| crystal | space group | system | functional | remark | result |
|---|---|---|---|---|---|
| gas-phase reaction Mo(OiPr)6 → Mo(OH)(OiPr)5 + propene | - | - | ωB97M-V//PBE0-D3(BJ) | not checked against measurements | activation enthalpy at 298 K (one step) 222.4 kJ/mol; Gibbs energy of activation at 298 K and 1 bar (one step) 221 kJ/mol; Gibbs energy of activation at 500 K and 1 bar (one step) 220 kJ/mol; Gibbs energy of activation at 700 K and 1 bar (one step) 219 kJ/mol |
| 4-formula-unit SrTiO3 perovskite supercell with 3 Ba substituted for Sr | - | lowest arrangement found, (110) film at 0% biaxial strain, space group Pm, pseudocubic axes a ≤ b, single domain at 0 K and fixed strain | DFT (LDA) | the same calculation in r2SCAN+rVV10 missed its lab check; for one orientation of the dopants; the cell is polar, so this may be a frozen ferroelectric's response; omits the quantum motion that keeps real SrTiO3 non-polar | mean static permittivity 131; static permittivity normal to the film 102; static permittivity along a 131; static permittivity along b 131; static permittivity along c 133 |
| Lu + Ir system (two neutral atoms in free space) | - | lowest electronic state found, head-on collision, by centre-of-mass energy | scalar-relativistic MP2 | not checked against measurements; lacks spin-orbit coupling, which matters here; far from CCSD(T), as second order isn't enough | distance of closest approach (at 1 eV) 1.667 Å; distance of closest approach (at 3 eV) 1.632 Å |
| p(2×1)-O/Mo(110) (0.5 ML, threefold hollow) | - | C atom (in CO; bonded to O, and to 3 Mo of the surface) of reacted W(CO)6 (split into C5O5W (on Mo and O) and CO (on Mo)), coverage 0.89 per nm² | PBEsol ΔSCF on r2SCAN+rVV10 geometries | its lab check passed, but had no case like this; other products may be lower | core-level C 1s binding energy (from the Fermi level, calibrated to one measured line) 285.25 eV |
| adsorbate-free Pt (111) facet | - | surface Pt atom (bonded to 9 Pt, and to Si of the adsorbate; 0.2 Å above the adsorbate-free surface's top heavy atom) beside the adsorbed product of the step SiMe3(NMe2) → SiMe3* + NMe2*, coverage 0.94 per nm² | PBEsol ΔSCF on r2SCAN+rVV10 geometries | its lab check passed, but had no case like this; the program warned about the relaxation's electronic state; the product may have lower forms | core-level Pt 4f7/2 binding energy (from the Fermi level, calibrated to one measured line) 71.33 eV; core-level Pt 4f7/2 binding-energy shift (relative to the substrate's own line) 0.27 eV |
| Si(001)-(2×1) surface terminated with hydrogen except at the reaction site | - | band of the symmetric Si-H stretch of SiH3 bonded to Ge (one mode per cell) at the reacting site after the step SiH3CH3(g) → SiH3* + CH3* (at neighbouring atoms of two dimers in one row (bare Ge and bare Ge)), 2.4 nm² cell | r2SCAN+rVV10 | the product may have lower forms | mean length of the stretching bonds 1.485 Å; Cartesian force constant between the bond's two atoms (along the bond) 16.6 eV/Å² |
| initially bare Ru(0001), after adsorbing 5.3 H per nm² | - | removal of one surface atom as Ru(g), 0.76 nm² cell | rev-vdW-DF2//r2SCAN+rVV10 | not checked against measurements; an upper bound | removal energy (at the easiest site found, with any ligands taken from the surface) 8.54 eV |
| V | Im-3m, #229 | r2SCAN structure | r2SCAN + Boltzmann transport with a constant mean free path | not checked against measurements | transverse orbital magnetoresistance Δρ/ρ (averaged over three axes, with field times mean free path at 100 T nm) 0.15 %; transverse orbital magnetoresistance Δρ/ρ (averaged over three axes, with field times mean free path at 1000 T nm) 8.2 %; longitudinal orbital magnetoresistance Δρ/ρ (averaged over three axes, with field times mean free path at 100 T nm) 0.067 %; longitudinal orbital magnetoresistance Δρ/ρ (averaged over three axes, with field times mean free path at 1000 T nm) 2.5 % |
| amorphous InGaZnO4 of low density (4.75 g/cm³) | - | O atom (bonded to 2 In, 1 Ga and 1 Zn; 2.71 Å from the defect) at an O vacancy (charge 0; the missing O was bonded to 2 Ga and 1 Zn; nearest metals Ga at 2.1 Å, Ga at 2.4 Å, Zn at 2.6 Å, In at 3.6 Å and In at 3.6 Å) | LAK on r2SCAN geometries | such values missed their lab check; a learned potential made the glass | quadrupole coupling C_Q of ¹⁷O -3.48 MHz |
| amorphous Si3N4 with 4.3 NH2 and 4.3 NH per nm² | - | reaction C2H2N3* + H2 → triazole + H* at a full inhibitor layer of 1,2,4-triazole (bound by triazole + NH2* → C2H2N3* + NH3; 3.4 per nm²), 1.16 nm² cell, gas at 10 Pa | transition-state theory on ωB97M-V//r2SCAN+rVV10 | r2SCAN+rVV10 missed its lab check on layers' densities and losses; its edge-sharing tetrahedra may be unusually reactive; one patch of a glass that a learned potential made; the loss may only thin the layer; the slab has a lower form | log10 of the net rate per site in s⁻¹, ignoring competing reactions (150 °C) -33.4; log10 of the net rate per site in s⁻¹, ignoring competing reactions (250 °C) -26.1; log10 of the net rate per site in s⁻¹, ignoring competing reactions (350 °C) -21.2; log10 of the net rate per site in s⁻¹, ignoring competing reactions (450 °C) -17.7 |
| La2C3 | I-43d | r2SCAN structure | DFT-r2SCAN | - | ballistic conductance per area (across the (001) plane) 0.163 ×10¹⁵ S/m²; ballistic conductance per area (across the (110) plane) 0.163 ×10¹⁵ S/m²; ballistic conductance per area (across the (111) plane) 0.164 ×10¹⁵ S/m² |
| Al + Si system (two neutral atoms in free space) | - | lowest electronic state found, spin-unrestricted | scalar-relativistic r2SCAN | - | net number of unpaired spins (1.8 Å apart) 1; net number of unpaired spins (2 Å apart) 3; net number of unpaired spins (2.2 Å apart) 3 |
| Al2O3 on As-terminated In0.5Ga0.5As(001) | - | O atom (bonded to 3 Al at 1.76 to 1.88 Å; 4.9 Å into the amorphous Al2O3 from the interface) in a stack | r2SCAN ΔSCF on HSE06 geometries | atoms' shifts narrowly missed their lab check; one small model of the interface; the alloy is an ordered stand-in | core-level O 1s binding-energy shift (relative to the mean line inside the amorphous Al2O3) -0.61 eV |
| amorphous In-Ga-Zn oxide (In:Ga:Zn = 3:1:1) | - | O atom (neighbours Ga at 1.89 Å (which has 5 O), In at 2.03 Å (4 O), In at 2.17 Å (5 O); 2.61 Å from the defect) at an O vacancy (charge +2; the missing O was bonded to 4 In; nearest metals In at 2.4 Å, Ga at 2.4 Å, In at 2.6 Å, In at 2.7 Å and In at 2.7 Å) | r2SCAN ΔSCF | not checked against measurements; a learned potential made the glass; the structure isn't a minimum in HSE06; without the cell's charged background, about 0.2 eV higher per unit of positive charge | core-level O 1s binding-energy shift (relative to its element's mean in the defect-free film) 0.81 eV |
| unsupported (011) nanosheet comprising 8 cationic layers of orthorhombic Pca21-HfO2 | - | polar axis c, with 2 × (OH⁻ added on the positive face and H⁺ added on the negative face) per 37 Å² cell | PBEsol on r2SCAN+rVV10 geometries | not checked against measurements | energy of the crystal that it was cut from relative to the bulk monoclinic (P21/c) phase 60.0 meV per cation |
| α-quartz SiO2 | P3_221, #154 | (Hf_Si–H_i) defect complex, net spin 1 μB at charge 0 and 0 μB at charge -1, in a metastable form at charge -1 | DD-r2SCAN | one charge is never the lowest (negative U); one vibration describes it poorly; such barriers missed their lab check, and real ones can be far lower | classical capture barrier from the configuration-coordinate curves (electron capture at charge 0) 1.02 eV; Marcus capture barrier (electron capture at charge 0) 0.60 eV; Marcus capture barrier (hole capture at charge -1) 1.86 eV |
| tetragonal P42/nmc ZrO2 with Si substituting 6.25% of the cations | - | clamped to the polar phase's (111) plane at +1% biaxial strain, in its own lowest orientation, one quasi-random Zr30Si2O64 cell | DFT-PBEsol | the same calculation in r2SCAN+rVV10 missed its lab check; the tetragonal cell is distorted, and is tetragonal only on average | mean static permittivity (at fixed strain) 34.8; static permittivity normal to the film (at fixed strain, with its fourfold axis at about 55° to the film's normal) 31.7; lowest principal static permittivity (at fixed strain) 23.1; middle principal static permittivity (at fixed strain) 38.0; highest principal static permittivity (at fixed strain) 43.4 |
| gaseous GeBr4 | - | - | PBE0-D3(BJ) | - | dipole moment 0.00 D; HOMO energy -8.76 eV; calculated HOMO-LUMO gap 5.69 eV; zero-point energy 10.2 kJ/mol; standard entropy at 298 K 389 J/(mol K); harmonic wavenumber of the strongest infrared band 332 cm-1 |
| second transition state in the aqueous oxidation of the Si-Si bond of SiH2(OH)-SiH2PH2 (a cluster model of phosphorus-doped silicon) by peracetic acid | - | 3 further explicit waters, etchant at 1 mol/L, multistep oxidation; at this point: Si-O forms, Si-Si breaks and O-O breaks | ωB97M-V/SMD//B3LYP-D4 | - | Si-Si Wiberg bond order (bond to the leaving group) 0.77; intrinsic atomic orbital charge on the central Si 0.99 e; intrinsic atomic orbital charge on the leaving Si 0.31 e |
| the gas-phase oxidative addition RhCl(CO) + CH4 → RhH(CH3)Cl(CO) | - | - | r2SCAN-D4//ωB97X-D3(BJ) | the same calculation in ωB97M-V missed its lab check on activation energies | activation enthalpy at 298 K (from separated reactants, singlet path) -26.7 kJ/mol |
| Br + Lu system (two neutral atoms in free space) | - | lowest electronic state found, relative to the separate atoms | scalar-relativistic MP2 | not checked against measurements | interaction energy (2.2 Å apart) -4.452 eV |
| anion dissociation (SiFI2⁻ → SiI2 + F⁻, gas phase) | - | - | ωB97M-V//ωB97X-D3(BJ) | not checked against measurements | dissociation energy at 0 K 4.49 eV |
| AlN(10-10), with one OH on each top Al and one H on each top N, after adsorbing 8.6 HF per nm² | - | reaction HF(g) → HF(surface, split or whole), 0.93 nm² cell | HSE06//r2SCAN+rVV10 | not checked against measurements; a rebuilt layer, which a real surface needn't reach; the starting surface has a lower form | mean reaction energy (from zero up to this coverage) -1.75 eV; mean reaction energy (from 6.5 per nm² up to this coverage) -1.32 eV |
| free-standing wurtzite (P6_3mc) GaN(0001) slab with 6 cation layers | - | 2×2 cell, with 3 × (OH⁻ added on the positive face and H⁺ added on the negative face) per 35 Å² cell | r2SCAN+rVV10 | not checked against measurements; sensitive to the arrangement of H | vacuum level at the polarization's positive face minus that at its negative face 2.71 eV |